Q: What does r2SCAN+rVV10//rev-vdW-DF2 give for cyclo-CCHCH(O)CHCH_ads at the Ir(211) surface (remark: the same calculation in rev-vdW-DF2 missed its lab check)?
A: The formation energy (against H2O(g), CH4(g) and H2(g)) is 5.55 eV.

Task: estimate the HSE06 (relaxed in HSE06) result for F interstitial in an amorphous In-Zn mixed oxide (In:Zn = 1:1 by moles of metal) (site-averaged, E<sub>F</sub> at the CBM, relative to ½F<sub>2</sub>) (remark: a learned potential made the glass; not checked against measurements).
Answer: formation energy (charge -1) -2.82 eV

Task: estimate the RPBE//rev-vdW-DF2 result for CH<sub>3</sub>C on Al-terminated RuAl(100) (remark: the same calculation in rev-vdW-DF2 missed its lab check).
Answer: formation energy (against CH4(g) and H2(g)) 3.32 eV

Q: What does r2SCAN+rVV10//rev-vdW-DF2 give for NiCp adsorbed on Ni(111) (remark: the same calculation in rev-vdW-DF2 missed its lab check)?
A: The formation energy (against Ni(s), CH4(g) and H2(g)) is 5.86 eV.

Q: What does rev-vdW-DF2 give for CH<sub>2</sub>OH adsorbed on C54-TiSi<sub>2</sub>(111) with Si termination (remark: this method missed its lab check)?
A: The formation energy (against CH4(g), H2O(g) and H2(g)) is 1.15 eV.

Task: estimate the RPBE//rev-vdW-DF2 result for Ta(HI)(NH)I<sub>2</sub> adsorbed on the nitrogen-terminated (10-11) face of epsilon-phase TaN (remark: the same calculation in rev-vdW-DF2 missed its lab check; some starts fell apart, so it may be short-lived).
Answer: formation energy (against Ta(s), HI(g), NH3(g) and H2(g)) -3.90 eV

Q: What does optB88-vdW//rev-vdW-DF2 give for RuH<sub>2</sub>* on Ru(0001) (remark: the same calculation in rev-vdW-DF2 missed its lab check)?
A: The formation energy (against Ru(s) and H2(g)) is 0.48 eV.

Q: What does optB88-vdW//rev-vdW-DF2 give for PH* on Mo(110) (remark: the same calculation in rev-vdW-DF2 missed its lab check)?
A: The formation energy (against PH3(g) and H2(g)) is -2.30 eV.

Q: What does HSE06 (relaxed in HSE06) give for an O vacancy holding two H in amorphous In-Zn oxide (In:Zn = 1:5) (site-averaged, E<sub>F</sub> at the CBM, relative to ½O<sub>2</sub> and ½H<sub>2</sub>) (remark: a learned potential made the glass; not checked against measurements)?
A: The formation energy (charge +2) is 2.26 eV and the formation energy (charge 0) is 3.30 eV.

Task: estimate the DD-PBE0 result for interstitial F in amorphous In-Zn oxide (In:Zn = 1:2) (at a site where it rests at charge -1 as a fluoride ion, with F bonded to Zn at 1.98 Å, Zn at 2.03 Å, In at 2.22 Å, Fermi level at the conduction band minimum, against ½F2) (remark: a learned potential made the glass; not checked against measurements; one site in one model).
Answer: formation energy (charge -1) -3.18 eV

Q: What does HISS give for interstitial Cl in amorphous In-Ga-Zn oxide (In:Ga:Zn = 3:2:1) (at a site where it rests at charge -1 as a chloride ion, with Cl bonded to Ga at 2.33 Å, In at 2.79 Å, Fermi level at the conduction band minimum, against ½Cl2) (remark: a learned potential made the glass; not checked against measurements; one site in one model)?
A: The formation energy (charge -1) is -1.76 eV.

Task: estimate the HSE06 (relaxed in HSE06) result for N_O in a-InGaZnO<sub>4</sub> (cooling rate 270 K/ps) (O site originally coordinated by two Ga (1.87, 1.92 Å), In (2.18 Å) and Zn (2.22 Å), E<sub>F</sub> at the CBM, referenced to ½N<sub>2</sub> and ½O<sub>2</sub>) (remark: a learned potential made the glass; not checked against measurements, and a related check on crystals missed; one site in one model; may include the glass's own relaxation).
Answer: formation energy (charge 0) 4.83 eV and formation energy (charge -1) 3.83 eV

Q: What does rev-vdW-DF2 give for SiH<sub>3</sub>SiH<sub>2</sub>SiH<sub>2</sub> adsorbed on the Si-terminated (10-11) surface of hexagonal MoSi<sub>2</sub> (remark: this method missed its lab check; a bond is so stretched that an adsorbate may be little more than its pieces; some starts fell apart, so it may be short-lived)?
A: The formation energy (against SiH4(g) and H2(g)) is -1.15 eV.

Task: estimate the DD-PBE0 result for chlorine substituting for oxygen in amorphous indium gallium oxide with In:Ga = 1:2 (O position with first-shell Ga at 1.94, 1.97 Å and In at 2.19 Å in the undefected host, E<sub>F</sub> at the CB minimum, (1/2)Cl<sub>2</sub> and (1/2)O<sub>2</sub> as energy references) (remark: a learned potential made the glass; not checked against measurements; one site in one model; includes a lasting rearrangement of the glass).
Answer: formation energy (charge -1) 2.36 eV

Q: What does optB88-vdW//rev-vdW-DF2 give for Mo(HN(CH3)2)(N(CH3)2)(NH2) adsorbed on Mo/N-terminated β-Mo2N(001) (remark: the same calculation in rev-vdW-DF2 missed its lab check)?
A: The formation energy (against Mo(s), CH4(g), NH3(g) and H2(g)) is 0.64 eV.

Task: estimate the rev-vdW-DF2 result for Al(C<sub>2</sub>H<sub>5</sub>)<sub>3</sub>Br on Al-terminated Al<sub>3</sub>Ta(110) (remark: this method missed its lab check).
Answer: formation energy (against Al(s), HBr(g), CH4(g) and H2(g)) 1.63 eV